First-principles data

| Formula | Symmetry | System | Theory | Mean radial shift ⟨Δr⟩ of the defect's first neighbours (negative if inward) [angstrom] | Largest displacement of a host atom [angstrom] |
|---|---|---|---|---|---|
| TaTi3N4 | P-3m1 | neutral Ta vacancy, 32-atom cell | GGA-PBE | 0.045 | 0.222 |